DFT results

SnSi (space group Imm2, orthorhombic); GFN1-xTB (tight binding); volume: 29 Å3/atom
RbNaH2 (space group P4/mmm); PBEsol+D3(BJ); volume: 20 Å3/atom
ScSbSe2Te (space group R3m); PBE+D3(BJ); volume: 26 Å3/atom
Cd$_4$Se$_3$S (space group P-43m, cubic); PBEsol; volume: 27 Å3/atom